Calculated properties

| Compound | Symmetry | Case | experiment | Method | Remark | Result |
|---|---|---|---|---|---|---|
| ReMnPt4Ga2 | R-3m | - | - | DFT (PBEsol) | - | formation energy -0.13 eV/atom |
| CuGaSeTe | I212121 | +3% biaxial strain in the (001) plane, other dimensions held | - | DFT-LDA | - | mean distance to the nearest neighbour 2.477 Å; shortest distance from Se to its first shell of neighbours 2.433 Å; longest distance from Se to its first shell of neighbours 2.497 Å |
| Ge2Se3S | - | 2D slab, lattice fixed to that of Sn2Se3S | - | DFT (PBE) | - | mean distance to the nearest neighbour 2.603 Å; height between the outermost atoms 2.926 Å; mean distance from the Ge site to its 6 nearest neighbours 2.623 Å |
| Cu2MnSn | Cmcm | -0.75% biaxial strain in the (100) plane | unstrained Cu2MnSn (Fm-3m): saturation moment per atom 1.02 μB | DFT (PBEsol) | - | net magnetic moment 0.81 μB/atom |
| Ti2VCu3 | P3m1 | pressure: 6 GPa | - | DFT-LDA | - | lattice constant a 2.538 Å; lattice constant c 13.18 Å; density 7.618 g/cm³; mean distance to the nearest neighbour 2.521 Å; shortest distance from Ti to its first shell of neighbours 2.538 Å; longest distance from Ti to its first shell of neighbours 2.793 Å |
| GeSi6C7 | R3m | - | - | PET-OMAD-S (machine-learned potential) | - | shear modulus (Hill average) 169.5 GPa; Young's modulus (Hill average) 399.9 GPa; elastic constant C11 456.1 GPa; elastic constant C12 109.0 GPa; elastic constant C13 58.93 GPa; elastic constant C33 506.3 GPa |
| Ba2PbSnO6 | P4/mmm | - | - | MACE-MPA-0 (machine-learned potential) | - | volume 15.6 Å³/atom |
| rhombohedral LaAlO3 | R-3c | at 6 GPa | LaAlO3 (perovskite, R-3c) at ambient pressure: a = 3.78 Å; LaAlO3 (rhombohedral perovskite, R-3c) at ambient pressure: density 6.51 g/cm³ | DFT (PBEsol) | - | lattice constant a 5.301 Å; lattice constant c 12.93 Å; density 6.775 g/cm³; mean distance to the nearest neighbour 1.999 Å; shortest distance from Al to its first shell of neighbours 1.879 Å; longest distance from Al to its first shell of neighbours 1.879 Å |
| La2Fe3AuSi4 | P-4m2 | - | - | DFT-LDA | not the ground state | volume 16.1 Å³/atom |
| HgZn3S3Se | P3m1 | - | - | optB88-vdW | - | hole mass (harmonic mean over directions) 0.267 m_e; shear modulus (Hill average) 22.78 GPa; Young's modulus (Hill average) 60.74 GPa; elastic constant C11 88.69 GPa; elastic constant C12 45.90 GPa |
| ZrSi5C4Ge2 | P3m1 | - | - | SevenNet-0 (machine-learned potential) | without LO-TO splitting | highest zone-center phonon frequency 814 cm-1 |
| AlInGa2Sb4 | Pm | biaxial ε_∥ = +0.8%, (001) plane | - | DFT (PBE) | - | lattice constant a 6.365 Å; lattice constant b 4.505 Å |
| Ga4PAs3 | Amm2 | biaxial ε_∥ = -3%, (001) plane | - | GFN1-xTB (tight binding) | without LO-TO splitting | highest zone-center phonon frequency 308 cm-1 |
| Sr2OsGaO6 | Fm-3m | - | - | DFT (PBEsol) | not the ground state | formation energy -2.10 eV/atom |
| Li3Cl2Br | P-6m2 | - | - | MS2 | - | theoretical smallest direct gap 5.454 eV |
| MgZnO2 | Pmc21 | [100] axis strained uniaxially by -1% | - | PET-OMat-S+D3(BJ) (machine-learned potential) | without LO-TO splitting | highest zone-center phonon frequency 555 cm-1 |
| MgGeSi2N4 | I-4 | - | - | DFT-LDA | - | formation energy -0.94 eV/atom |
| RbGeBr3 | Pm-3m | pressure: 2 GPa | - | DFT-LDA | without LO-TO splitting | highest zone-center phonon frequency 130 cm-1 |
| Zn5Ge3O8 | Cm | - | - | rev-vdW-DF2 | - | formation energy -1.29 eV/atom |
| Cs2AuSbI6 | P4/mmm | - | - | DFT (PBEsol) | - | lattice constant a 5.891 Å; lattice constant c 11.83 Å; density 5.443 g/cm³; mean distance to the nearest neighbour 3.141 Å |
| Ru3RhN | Pm-3m | - | - | DFT (PBEsol) | - | volume 12.3 Å³/atom |
| Y3Ni13B2 | P6/mmm | - | - | DFT-LDA | - | density of states within about 0.4 eV of the Fermi level 0.780 states/eV per atom; largest spin moment on one atom 0.001 μB |
| TaMo3S7Te | Cm | biaxial ε_∥ = -1%, (100) plane | - | PBE+D3(BJ) | - | volume 18.1 Å³/atom |
| GeSi5N8 | I-4 | +2% biaxial strain in the (110) plane | - | PET-OMAD-S+D3(BJ) (machine-learned potential) | - | energy relative to the unstrained cell 12.35 meV/atom; mean in-plane stress, positive in tension 9.813 GPa |